Computed values

DFT (r2SCAN) gives beta-tantalum oxide nitride a density of 10.95 g/cm³, an energy above competing phases of -53 meV/atom and a cohesive energy of 7.37 eV/atom.
DFT (r2SCAN) gives O2 Ra1 Sr1 (space group Fd$\bar{3}$m, #227) a density of 7.11 g/cm³, an energy above competing phases of 50 meV/atom and a cohesive energy of 4.94 eV/atom.
DFT (r2SCAN) gives F11 K3 Pb2 (space group I4/m, #87) a density of 4.15 g/cm³, an energy above competing phases of 49 meV/atom and a cohesive energy of 3.61 eV/atom.
DFT (r2SCAN) predicts that Ge2 Pd1 Rh1 (space group P2$_1$/c, #14) has a density of 9.44 g/cm³, an energy above competing phases of -2 meV/atom, a cohesive energy of 4.83 eV/atom and a states at Fermi level of 0.23 per eV per atom.
r2SCAN+rVV10 gives Au3I2Cl (space group Cmme) a density of 8.24 g/cm³, an energy above competing phases of 11 meV/atom and a cohesive energy of 2.73 eV/atom.
DFT-PBE predicts that Cs1 Ge1 Ir1 (space group P4/nmm, #129) has a density of 5.90 g/cm³, a cohesive energy of 4.19 eV/atom and a states at Fermi level of 0.31 per eV per atom.
r2SCAN+rVV10 gives Ca1 I3 Tl1 (space group Cmcm, #63) a density of 5.33 g/cm³ and a cohesive energy of 3.19 eV/atom.
DFT (r2SCAN) gives monoclinic LaPt$_2$Ge$_2$ (space group P2$_1$/c, #14) a density of 11.48 g/cm³, an energy above competing phases of -69 meV/atom, a cohesive energy of 5.66 eV/atom and a states at Fermi level of 0.38 per eV per atom.
DFT (r2SCAN) gives Al1 La1 Mg1 S4 (space group Ama2, #40) a density of 3.29 g/cm³ and a cohesive energy of 4.83 eV/atom.
DFT (r2SCAN) predicts that Bi1 La1 Pd1 (space group F$\bar{4}$3m, #216) has a density of 9.09 g/cm³, an energy above competing phases of -94 meV/atom and a cohesive energy of 4.53 eV/atom.
r2SCAN+rVV10 gives Ba3 Ni1 Si1 (space group P$\bar{6}$m2, #187) a density of 4.27 g/cm³, a cohesive energy of 3.53 eV/atom and a states at Fermi level of 0.58 per eV per atom.
DFT (r2SCAN) predicts that Ra5Sc4O11 (space group Cmce) has a density of 7.16 g/cm³, an energy above competing phases of 17 meV/atom, a cohesive energy of 5.98 eV/atom and a states at Fermi level of 0.00 per eV per atom.
DFT (r2SCAN) gives B6 S4 Sc1 (space group R$\bar{3}$, #148) a density of 2.82 g/cm³ and a cohesive energy of 5.47 eV/atom.
DFT (r2SCAN) gives Er2 Fe1 Si2 (space group C2/m, #12) a density of 7.93 g/cm³, an energy above competing phases of 1 meV/atom and a states at Fermi level of 0.36 per eV per atom.
r2SCAN+rVV10 gives Ga1 O12 Ti4 V1 (space group Cmm2, #35) a density of 4.58 g/cm³, an energy above competing phases of 39 meV/atom and a cohesive energy of 6.44 eV/atom.
r2SCAN+rVV10 gives SrNi2Ge2 (space group I4/mmm) a density of 6.63 g/cm³, an energy above competing phases of -17 meV/atom, a cohesive energy of 4.51 eV/atom and a states at Fermi level of 0.60 per eV per atom.
r2SCAN+rVV10 gives Ag2 Be1 Cl4 (space group Fd$\bar{3}$m, #227) a density of 4.27 g/cm³, an energy above competing phases of 42 meV/atom and a cohesive energy of 3.29 eV/atom.
DFT (r2SCAN) gives In1 N2 Ta1 (space group P$\bar{6}$m2, #187) a density of 9.70 g/cm³, a cohesive energy of 5.51 eV/atom and a states at Fermi level of 0.561 per eV per atom.
DFT (r2SCAN) predicts that Cr1 Si1 Ta1 (space group Pnma, #62) has a density of 10.03 g/cm³, an energy above competing phases of -14 meV/atom, a cohesive energy of 5.82 eV/atom and a states at Fermi level of 0.22 per eV per atom.
DFT (r2SCAN) gives Al1 Pt2 Zn1 (space group Fm$\bar{3}$m, #225) a density of 14.05 g/cm³, an energy above competing phases of 68 meV/atom, a cohesive energy of 4.91 eV/atom and a states at Fermi level of 0.38 per eV per atom.
DFT (r2SCAN) predicts that Be1 Os2 V1 (space group Fm$\bar{3}$m, #225) has a density of 14.74 g/cm³, an energy above competing phases of 32 meV/atom, a cohesive energy of 6.49 eV/atom and a states at Fermi level of 0.49 per eV per atom.
DFT (r2SCAN) gives Li3 P2 Si2 Sr3 (space group R3m, #160) a density of 2.99 g/cm³, a cohesive energy of 3.38 eV/atom and a states at Fermi level of 0.304 per eV per atom.
DFT (r2SCAN) gives Ga20 Lu9 O48 Sc3 (space group R32, #155) a density of 7.23 g/cm³, an energy above competing phases of 14 meV/atom and a cohesive energy of 5.82 eV/atom.
r2SCAN+rVV10 gives Ac2RuGa (space group Amm2) a density of 9.32 g/cm³, an energy above competing phases of 33 meV/atom, a cohesive energy of 4.69 eV/atom and a states at Fermi level of 0.85 per eV per atom.
DFT (r2SCAN) predicts that Ga4 Ho1 Ni1 (space group Cmcm, #63) has a density of 8.38 g/cm³, an energy above competing phases of -3 meV/atom and a states at Fermi level of 0.29 per eV per atom.
DFT (r2SCAN) predicts that Al5 B11 Be4 O28 (space group P2, #3) has a density of 3.09 g/cm³, an energy above competing phases of 25 meV/atom and a cohesive energy of 6.61 eV/atom.
DFT-PBEsol predicts that Pa1 Te2 (space group P$\bar{3}$m1, #164) has a density of 7.80 g/cm³ and a states at Fermi level of 1.63 per eV per atom.
DFT (r2SCAN) gives YAg2 (space group I4/mmm) a density of 7.94 g/cm³, an energy above competing phases of -39 meV/atom, a cohesive energy of 3.61 eV/atom and a states at Fermi level of 0.38 per eV per atom.
r2SCAN+rVV10 gives Pt7 Rh2 Te8 (space group R3m, #160) a density of 11.51 g/cm³, an energy above competing phases of 17 meV/atom, a cohesive energy of 4.72 eV/atom and a states at Fermi level of 0.50 per eV per atom.
DFT-PBEsol gives cubic Laves phase LaRu$_2$ a density of 10.32 g/cm³ and a states at Fermi level of 1.27 per eV per atom.
DFT (r2SCAN) gives Co1 Ni2 V1 (space group Cmcm, #63) a density of 8.66 g/cm³, a cohesive energy of 4.83 eV/atom and a states at Fermi level of 0.599 per eV per atom.
DFT (r2SCAN) gives Cs8 O9 Sb2 (space group C2/m, #12) a density of 4.66 g/cm³, an energy above competing phases of 22 meV/atom and a cohesive energy of 3.50 eV/atom.